surface reaction AlH$_{2}$_ads → AlH_ads + H_ads on IrAl(110), Al/Ir termination by optB88-vdW//rev-vdW-DF2 (remark: the same calculation in rev-vdW-DF2 missed its lab check; a bond is so stretched that an adsorbate may be little more than its pieces) -> activation barrier from the adsorbed reactant 0.18 eV